Q: What does r²SCAN with independent particles and HSE06's gap give for Pb3LaTiNb3O14 (P1, no. 1)?
A: The Abbe number is 13.4, the spread of the onset of absorption between polarisations is 0.13 eV, the electronic permittivity by independent particles is 5.70, the limiting solar efficiency of a film 500 nm thick is 4.7 % and the absorption coefficient at 589 nm is 0.00 per μm.